First-principles data

| crystal | symmetry | case | method | remark | result |
|---|---|---|---|---|---|
| Ca3YAu4 | Im-3m, no. 229 | - | PBEsol | - | electronic DOS in a window of about ±0.4 eV centered on the Fermi energy 0.621 states/eV per atom |
| Y2Se2Te | Immm, no. 71 | - | r²SCAN | - | length of lattice vector a 4.245 Å; cell length b 5.645 Å; cell parameter along the c axis 13.45 Å |
| LaYNi2O5 | Pm, no. 6 | - | r²SCAN0 | - | atomic volume 12.1 A^3/atom |
| InAl5P6 | C222 | neutral P vacancy (next to 4 Al), 24-atom cell, from the pure elements | WC | doubtful: it includes the strain energy of another functional's geometry | formation energy E_f 4.09 eV |
| KHBr2(100) slab | I4/mcm, no. 140 | 7.3-Å-thick slab | HSE06 | - | theoretical lowest direct band-gap energy E_dir 5.811 eV |
| RhCo(100) slab | I4_1/amd, no. 141 | 3.6-Å-thick slab | LDA | doubtful: it includes the strain energy of another functional's geometry | γ_surf 3.18 J m⁻² |
| WAlN2 | P3m1, no. 156 | neutral missing Al atom (VAl) (site 1 of 2), 32 atoms per supercell | r²SCAN | - | electronic DOS in a window of about ±0.4 eV centered on the Fermi energy 0.269 states/eV per atom |
| TaMo3ReS10 | - | Mo-site In (InMo) (site 3 of 3) in a sheet, 1 out of 6 | HSE06 | doubtful | vacuum work function 5.37 eV |
| RhIn2(101) slab | I4/mcm, no. 140 | 10.7-Å-thick slab | HSE06 | doubtful: it includes the strain energy of another functional's geometry | γ_surf 0.91 J m⁻² |
| SnGe2 | I-4m2, no. 119 | - | r²SCAN | - | formation energy per atom 0.05 eV atom⁻¹ |
| B4PAs2Sb(11-20) slab | R3m, no. 160 | 3.4-Å-thick slab | r²SCAN+rVV10 | - | γ_surf 1.15 J m⁻² |
| Fe12Si3Ge | Pm-3m | - | PBEsol+DMFT | - | maximum dynamically screened moment of a d shell in the paramagnetic state 2.328 Bohr magnetons; largest instantaneous d-shell magnetic moment 2.595 Bohr magnetons |
| Hf2Zn2Ga | Cmmm | (110) surface, 12.0 Å film | HSE06 | - | electronic DOS in a window of about ±0.2 eV centered on the Fermi energy 0.630 states/eV per atom |
| Fr2AgAuCl6 | I4/mmm, no. 139 | - | PET-MAD-S 1.6 (machine-learned potential) | - | lowest zone-center optical phonon frequency (negative if imaginary) 47.04 cm⁻¹ |
| Sc2Te3 | R-3, no. 148 | - | HISS | - | theoretical lowest direct band-gap energy E_dir 1.483 eV |
| Zn2GaPN4(100) slab | I-4, no. 82 | 4.5-Å-thick slab | PBEsol | - | theoretical lowest direct band-gap energy E_dir 1.161 eV |